DFT results

Ag4P2S7(001) surface [C2/c] (outermost layer Ag, subsurface S, from the bulk band edges) was studied in r²SCAN, where its CBM depth below vacuum equals 3.8 eV.
Within r²SCAN, the (112) surface of Mg2ZnMoN4 [I-42m] (ending in N over Mg2ZnMo and, on the other side, ending in 3 N over Mg2ZnMo) is found to have an averaged surface energy E_surf of 1.59 J m-2, a height of occupied surface states above the valence-band maximum (VBM) of 0.52 eV and a half the trace of the mean surface stress tensor (tensile positive) of -1.5 N/m.
Within r²SCAN, the neutral v_{O} defect in YVO8Se2 [Aem2] (4c site (0.47, 0.25, 0.47), under O-rich conditions) (remark: Another defect let the crystal relax to a form that is 11 meV per atom lower, so the crystal is unstable at 0 K, and these numbers are for the undistorted form) is found to have an energy of formation of 1.5 eV.
Within r²SCAN, CrCuCaS3(001) surface [P2_1/m] (outermost layer S, subsurface S and Cr) is found to have an empty surface state depth below E_C of 0.48 eV and an isotropic surface stress f (tensile positive) of 1.9 N/m.
The Ga_{Zn}-Sn_{Ga} associate in ZnGaInO4 [P2/m] (alloy with ordered site occupancy) was studied in HSE, where its total magnetisation (charge state +2) equals 0 μB.
Within r2SCAN with HSE06 band edges, Al on Ge's site in CuAlGeS4 [I-4] (remark: further charges may be stable) is found to have a full width at half maximum of the emission band at 300 K for electron capture at charge 0 of 0.26 eV.
The Co_{Mg} defect in Mg2Na14Te9 [P-3] was studied in r2SCAN+rVV10 with HSE06 band edges, where its photoluminescence linewidth at 300 K for recombination of a valence-band hole with the defect in charge state -1 equals 0.31 eV.
Within r2SCAN with HSE06 band edges, the Mg_{Y} defect in WYN3 [C2/c] (Wyck. 4e, frac. coords 0 0.09 0.25, defect's lowest-energy growth limit) (remark: further charges may be stable) is found to have a formation energy with the Fermi level at midgap of 2.69 eV.
Within r2SCAN+rVV10 with HSE06 band edges, the V_{Te} defect in Bi3LaTe6 [P2_1/m] (Wyckoff 2e, x = 0.12, y = 0.25, z = 0.48) (remark: further charges may be stable) is found to have an E(0/+2) - E_VBM of 0.41 eV and an E_CBM - E(0/+2) of 0.71 eV.
Within r2SCAN with HSE06 band edges, the V_{O} defect in ordered Mg0.5Zn0.5O [R-3m] (remark: further charges may be stable) is found to have a number of singly occupied orbitals in the +2 charge state of 0.00, a number of singly occupied orbitals in the +1 charge state of 1 and a number of singly occupied orbitals in the 0 charge state of 0.00.
VNbBaO6(10-10) surface [P3] (outermost layer half a plane of BaO2, subsurface Nb, from the bulk band edges) was studied in r²SCAN, where its CBM depth below vacuum equals 3.7 eV.
The Al_{Si} defect in MgCa4Si2N6 [Fddd] (at the chemical potential limit most favorable to the defect) was studied in r2SCAN with HSE06 band edges (remark: further charges may be stable), where its charge-state 0 formation energy (E_F at the VB maximum) equals 1.61 eV and its charge-state -1 formation energy (E_F at the VB maximum) equals 2.17 eV.
The V_{F} defect in ScBa2O3F [I4mm] (at the chemical potential limit most favorable to the defect) was studied in r2SCAN with HSE06 band edges, where its charge-state +1 formation energy (E_F at the VB maximum) equals -3.08 eV, its charge-state 0 formation energy (E_F at the VB maximum) equals 0.06 eV and its charge-state -1 formation energy (E_F at the VB maximum) equals 4.52 eV.
As measured, TaSeS (1T, P-3m1) has a band gap of 0 eV (a metal, no gap). Within r2SCAN+rVV10, TaSeS [R3m] is found to have a bandgap calculated with spin–orbit coupling (SOC) of 0.00 eV.
cubic CrLaO3(110) surface (outermost layer half a plane of O, subsurface LaCrO) was studied in r2SCAN+U, where its outward shift δz of outer O atoms with respect to mid-slab equals -0.40 Å.
Within r²SCAN, the (100) surface of SmSF [P4/nmm] (ending in half a plane of SmSF over SmSF) (remark: 4f levels left out) is found to have an isotropic surface stress f (tensile positive) of 1.0 N/m.
Within r²SCAN, a chemically disordered alloy of V0.25Ti0.75Au4 [I4/m] is found to have a formation energy from the elements of -0.3 eV atom⁻¹.
The Hf_{Sr} defect in Hf3Sr2O8 [C2/m] was studied in r2SCAN with HSE06 band edges (remark: further charges may be stable), where its zero-phonon line energy E_ZPL for capture of a hole by the defect with charge +1 equals 4.87 eV, its Franck–Condon shift for hole capture at charge +1 equals 1.26 eV, its mean energy of the phonons coupled to hole capture by a centre of charge +1 equals 58 meV, its lower limit on the Huang–Rhys factor for hole capture by a center of charge +1 equals 21.8, its crossing-point barrier for nonradiative multiphonon hole capture by the center in charge state +1 equals 2.60 eV and its E_em (radiative h⁺ capture, initial charge +1) equals 3.61 eV.
The Ag_{i} defect in AgTmSe2 [P2_12_12_1] (at the chemical potential limit most favorable to the defect) was studied in r2SCAN with HSE06 band edges, where its charge-state +1 formation energy (E_F at the VB maximum) equals -0.21 eV, its charge-state 0 formation energy (E_F at the VB maximum) equals 1.80 eV and its charge-state -1 formation energy (E_F at the VB maximum) equals 4.01 eV.
A chemically disordered alloy of B0.031Al0.969P [F-43m] was studied in r²SCAN, where its formation energy from the elements equals -0.7 eV atom⁻¹.
MnBi2Se4(101) surface [C2/m] (outermost layer Se, subsurface Se and Se) was studied in r2SCAN+rVV10, where its specific surface energy equals 0.5 J m-2.
C7H6AgF3N4O3S(100) surface [P2_1] (outermost layer CO, subsurface F, from the bulk band edges) was studied in HSE, where its CBM depth below vacuum equals 1.1 eV.
The H_{i} defect in Ga2Te5 [Cmc2_1] (at the chemical potential limit most favorable to the defect) was studied in r2SCAN+rVV10 with HSE06 band edges, where its charge-state +1 formation energy (E_F at the VB maximum) equals 0.93 eV and its charge-state -1 formation energy (E_F at the VB maximum) equals 2.02 eV.
Within HSE, TiAg2O3(110) surface [C2/c] (outermost layer Ag, subsurface O and TiO, from the bulk band edges) is found to have an IP of 6.3 eV.